Computed values

the reaction MoH(Cp)* → Mo(Cp)* + H* on Mo(110); harmonic transition-state theory on r2SCAN+rVV10//rev-vdW-DF2 (remark: the same calculation in rev-vdW-DF2 missed its lab check on barriers); log10 of the forward rate constant in s⁻¹ (200 °C) 9.7; log10 of the forward rate constant in s⁻¹ (300 °C) 10.3; log10 of the forward rate constant in s⁻¹ (400 °C) 10.7; log10 of the backward rate constant in s⁻¹ (300 °C, per site at unit coverages) 10.7
non-crystalline InGaZnO4, O atom (bonded to 1 In and 3 Zn; 2.93 Å from the defect) at an O vacancy holding one H (charge -1; as H on metal; the missing O was bonded to 2 Ga and 1 Zn; nearest metals Zn at 1.6 Å, Ga at 1.8 Å, Ga at 1.9 Å, Zn at 3.2 Å and In at 3.3 Å); HSE06 on r2SCAN geometries (remark: such values missed their lab check; a learned potential made the glass; it may ionize in a larger cell; metals trap two of the electrons, and in HSE06 such forms are almost never as stable as charge +1); quadrupole coupling C_Q of ¹⁷O -2.03 MHz
InP in F-43m, interstitial Na at the coherent twin boundary on (111), a rotation twin, charge +1, relative to its lowest site in the bulk on the polar fault's lower-energy side; r2SCAN (VASP) (remark: not checked against measurements; uncertain by about 0.005 eV from the potential step across the fault); site energy (6.5 Å from the fault's middle towards the anion face, beside 4 P) 0.015 eV; site energy (7.3 Å from the fault's middle towards the anion face, beside 4 In and 6 P) 0.177 eV
quartz (SiO2) in P3221, (B_{Si}–Va_{O}) defect complex, minimum-energy configuration at every charge state; hybrid DFT (HSE06) (remark: the supercell may bias an open shell's anisotropy; not checked against measurements); lowest principal value of the elastic dipole (positive if it expands the crystal) (charge 0) -3.3 eV; middle principal value of the elastic dipole (positive if it expands the crystal) (charge 0) -3.1 eV; highest principal value of the elastic dipole (positive if it expands the crystal) (charge 0) 1.0 eV
HfSiO4 in I41/amd, Cu_{Hf} defect, minimum-energy configuration at every charge state; DD-r2SCAN (remark: not checked against measurements); lowest principal value of the elastic dipole (positive if it expands the crystal) (charge -3, Fermi level at the valence band top) 13.0 eV; middle principal value of the elastic dipole (positive if it expands the crystal) (charge -3, Fermi level at the valence band top) 13.0 eV; highest principal value of the elastic dipole (positive if it expands the crystal) (charge -3, Fermi level at the valence band top) 21.2 eV
an O vacancy near the interface of HfO2/SiO2 on Si(001), 0.1 Å into the amorphous HfO2 from interface 2, the first interface of SiO2 with HfO2, at a site bonded to 2 Hf + 1 Si; TASK (remark: one site in one model; one charge is only metastable; the defect moves or rebonds away from this site; includes a wider rearrangement of the stack; not converged with the cell's size; a lower structure may be missing; the same calculation in HSE06 missed its lab check); transition level above valence band of Si (+2/+1) 2.02 eV
HfCl3 adsorbed on Si-terminated HfSi(210) (axes b < c < a); RPBE//rev-vdW-DF2 (remark: the same calculation in rev-vdW-DF2 missed its lab check on binding energies); harmonic free energy of adsorption at 10 Pa (200 °C) -1.23 eV; harmonic free energy of adsorption at 10 Pa (300 °C) -0.95 eV; harmonic free energy of adsorption at 10 Pa (400 °C) -0.68 eV
amorphous Si3N4 with 4.3 NH2 and 4.3 NH per nm², reaction [C2H3O2]* + Ti(NMe2)4 → NMe2* + [C2H3O2]Ti(NMe2)3 (Ti(NMe2)4 = tetrakis(dimethylamido)titanium) at a full inhibitor layer of acetic acid (bound by AcOH + NH2* → C2H3O2* + NH3; 4.3 per nm²), less one molecule per cell,, 1.16 nm² cell, gas at 10 Pa; transition-state theory on r2SCAN+rVV10 (remark: not checked against measurements; its edge-sharing tetrahedra may be unusually reactive; one patch of a glass that a learned potential made; the slab has a lower form; with estimated vibrations); log10 of the prefactor of the reaction from the adsorbed state in s⁻¹ (250 °C) 10.9; log10 of the rate constant of the reaction from the adsorbed state in s⁻¹ (250 °C) -15.9
reaction B(SiH3)(g) + e⁻ → B⁻(g) + SiH3(g); ωB97M-V//ωB97X-D3(BJ) (remark: not checked against measurements; a structure keeps a stray imaginary mode); thermochemical threshold energy at 0 K 2.26 eV
Ti(OiPr)4 adsorbed on bare anatase TiO2(101), coverage 0.52 per nm², reacted: split into TiC9H21O3 (on O and Ti) and C3H7O (on Ti), 1 Ti-O bond opened; HSE06-D3//r2SCAN+rVV10 (remark: not checked against measurements; other products may be lower); reactive adsorption energy from the gas (negative if exothermic) -3.28 eV
Ru(0001), with a quarter layer of O in hcp hollows (2×2), reaction H2 → H* + H* (dissociative adsorption), 1.01 nm² cell; r2SCAN+rVV10 (remark: this method missed its lab check on barriers); activation barrier (from the adsorbed state) 0.09 eV; transition-state energy (relative to the separated reactants) -0.61 eV; reverse barrier 0.12 eV
amorphous HfO2 with 6.7 OH per nm², (dimethylamino)trimethylsilane adsorbed, 1.19 nm² cell, gas at 10 Pa; transition-state theory on r2SCAN+rVV10 (remark: not checked against measurements; one patch of a glass that a learned potential made); log10 of the equilibrium fractional coverage by the intact molecule, ignoring reactions (250 °C) -5.0